DFT results

With HSE06 with spin–orbit coupling, we obtain for the junction between ZnTe₀.₃₁₂₅S₀.₆₈₇₅ and Sn₀.₀₉₃₇₅Ge₀.₉₀₆₂₅, coherently strained to (110)-oriented Ge (remark: this method failed a lab check: barrier for electrons) a CBO (Sn0.09375Ge0.90625 − ZnTe0.3125S0.6875) of -0.210 eV.
With r²SCAN+rVV10, we obtain for Sb(0001) [R3̄m] on YNi₂(111) [Fd3̄m] a work of separation (WoS) of 2.67 J/m^2, a shortest film–substrate distance of 2.52 angstrom and a ΔΦ (Sb relative to YNi₂) of 0.59 eV.
With r²SCAN, we obtain for TiSb₂/3C-SiC(100) an energy per unit interface area of 1.95 J/m^2.
With r²SCAN+rVV10, we obtain for ThGe(100) [Fm3̄m] on HfO₂(001) [P4₂/nmc] (remark: this method failed a lab check: work of separation) a work of separation (WoS) of 1.46 J/m^2.
Calculations on a film of Nb₃La on a-HfO₂ with r²SCAN with HSE06 band edges (remark: a learned potential made the glass; doubtful) yield a Schottky barrier Φp of 4.493 eV.
Calculations on largely disordered Cr3Y on amorphous HfO2 with 2 O/nm² between them with r²SCAN (remark: a learned potential made the glass) yield a work function Φ of the detached electrode of 3.380 eV and an unrelaxed work of separation of 3.824 J/m^2.
With r²SCAN+rVV10, we obtain for Co(0001) [P6₃/mmc] on ZnO(0001)A [P6₃mc] a shortest film–substrate distance of 1.91 angstrom and a dipole-induced potential shift at the interface of -0.34 eV.
With r²SCAN+rVV10 with HSE06 band edges, we obtain for R-3 Pd20Te7(01-12) on R-3m NaInS2(10-14) (remark: this method failed a lab check: a barrier's change between two metals on one substrate) a Schottky barrier Φn of 0.99 eV and a Schottky barrier Φp of 1.81 eV.
With r²SCAN+rVV10 with HSE06 band edges, we obtain for the NbSe₂/1L-BiOCl contact (remark: this method failed a lab check: a barrier's change between two contacts, against spectra) a Schottky barrier Φp of 2.461 eV.
With r²SCAN+rVV10, we obtain for ZrTe(101̄0) [P6̄m2] on SiS₂(010) [Ibam] a shortest film–substrate distance of 3.87 angstrom and a dipole-induced potential shift at the interface of 0.24 eV.
Calculations on Fm-3m ErSb(100) on Fm-3m LiI(100) with r²SCAN+rVV10 (remark: this method failed a lab check: work of separation) yield a work of separation (WoS) of 0.72 J/m^2.
Calculations on VIr₃(100) [Pm3̄m] on ZrSi₂(010) [Cmcm] with r²SCAN+rVV10 yield a work of separation (WoS) of 6.39 J/m^2, a shortest film–substrate distance of 2.44 angstrom and a ΔΦ (VIr₃ relative to ZrSi₂) of 1.08 eV.
With r²SCAN+rVV10, we obtain for Ir₂Si(001) [Pnma] on Sb₂TeSe₂(0001) [R3m] (remark: this method failed a lab check: work of separation) a work of separation (WoS) of 1.19 J/m^2.
Calculations on P-3m1 BaMg2As2(0001) on P42/mnm NiF2(100) with r²SCAN+rVV10 yield a work of separation (WoS) of 0.81 J/m^2, a shortest film–substrate distance of 1.95 angstrom and a dipole-induced potential shift at the interface of -1.59 eV.
With r²SCAN+rVV10, we obtain for PrMg(110) [Pm3̄m] on BaTiO₃(112̄0) [R3m] (remark: this method failed a lab check: work of separation) a work of separation (WoS) of 2.39 J/m^2.
With r²SCAN+rVV10, we obtain for HfO₂(111) [Fm3̄m] on AgGaTe₂(101) [I4̄2d] a work of separation (WoS) of 0.42 J/m^2, a shortest film–substrate distance of 1.91 angstrom and a dipole-induced potential shift at the interface of -0.33 eV.
With r²SCAN, we obtain for Ru3Zr on amorphous Al2O3 (remark: a learned potential made the glass; this method failed a lab check: effective work function on HfO₂) an effective metal work function of 4.189 eV.
Calculations on Fm-3m ScB12(100) on Pna21 ZnGeN2(010) with r²SCAN+rVV10 yield a shortest film–substrate distance of 1.47 angstrom and a dipole-induced potential shift at the interface of 0.56 eV.
With r²SCAN+rVV10 with HSE06 band edges, we obtain for InSe(0001) [P6₃/mmc] with an As₂Te₃(001) [C2/m] overlayer a VBO (As₂Te₃ − InSe) of 0.82 eV and a CBO (As₂Te₃ − InSe) of 0.36 eV.
With HSE06 with spin–orbit coupling, we obtain for the junction between Ga₀.₅₆₂₅In₀.₄₃₇₅P and AlSb₀.₁₈₇₅As₀.₈₁₂₅, coherently strained to (001)-oriented GaAs a CBO (AlSb0.1875As0.8125 − Ga0.5625In0.4375P) of -0.113 eV, a VBO (Ga0.5625In0.4375P − AlSb0.1875As0.8125) of -0.307 eV, a calculated band gap of Ga0.5625In0.4375P of 1.955 eV and a calculated band gap of AlSb0.1875As0.8125 of 1.535 eV.
Calculations on RuGa on AlGaAs2(110) with r²SCAN with HSE06 band edges (remark: this method failed its lab check) yield a Schottky barrier Φn of 0.96 eV and a Schottky barrier Φp of 0.78 eV.
Calculations on Sc_Ti at the C49-TiSi₂(021)/Si(110) interface (0.6 x 10^14 cm^-2) with r²SCAN (remark: the contact is strongly strained; an idealized interface; this method failed its lab check) yield an E_seg (bulk C49-TiSi₂ → interface) of -0.82 eV.
With r²SCAN, we obtain for YSn3 on InP(110) an energy per unit interface area of 0.10 J/m^2.
With r²SCAN+rVV10, we obtain for Nb₂Se₃(101̄) [P2₁/m] on HfZrO₄(101) [P1̄] [baddeleyite (-101)] a shortest film–substrate distance of 2.15 angstrom and a dipole-induced potential shift at the interface of 0.45 eV.
With a dielectric-dependent hybrid with spin–orbit coupling, we obtain for BiInO3/SrHfO3 on BiInO3(001) a VBO (BiInO₃ − SrHfO₃) of 1.126 eV, a calculated band gap of BiInO₃ of 3.432 eV and a calculated band gap of SrHfO₃ of 6.436 eV.
Calculations on R-3m HgIn(11-20) on P63/mmc SrCuAs(10-10) with r²SCAN+rVV10 yield a shortest film–substrate distance of 2.66 angstrom and a dipole-induced potential shift at the interface of 0.49 eV.
With r²SCAN, we obtain for the F impurity in HCP Co at T = 550 K a GB segregation free energy of -0.694 eV, a solute segregation energy at the strongest trapping site of -0.836 eV and a change in crystal volume due to one solute atom of 2.998 Å³.
Calculations on InGaAs₂(001) [P4̄m2] [zincblende (100)] on ZnGeAs₂(100) [I4̄2d], lattice match 3 with r²SCAN+rVV10 yield a shortest cross-interface distance d_min of 2.40 angstrom.
Calculations on Mg/AlGaSb₂(110) with r²SCAN with HSE06 band edges (remark: this method failed a lab check: a barrier's change between two contacts on one III–V crystal; this method failed a lab check: a barrier's change between two nitrides or other such compounds on Si or Ge) yield a Schottky barrier Φn of 0.42 eV and a Schottky barrier Φp of 0.42 eV.
With r²SCAN+rVV10 with HSE06 band edges, we obtain for a TiAl(101) coating on rutile-type SnO₂(100) (remark: the interface didn't stay intact) a Schottky barrier Φn of -0.56 eV.
With r²SCAN+rVV10 with HSE06 band edges, we obtain for K₂S(111) [Fm3̄m] with a Sc₂O₂S(0001) [P6₃/mmc] overlayer a VBO (Sc₂O₂S − K₂S) of -0.37 eV and a CBO (Sc₂O₂S − K₂S) of -0.48 eV.
With r²SCAN+rVV10, we obtain for I-42d CdGeAs2(100) on I-42d MgGeAs2(100), fit 2 (remark: not checked against measurements) a VBO (CdGeAs₂ − MgGeAs₂) of 0.36 eV and a CBO (CdGeAs₂ − MgGeAs₂) of -0.73 eV.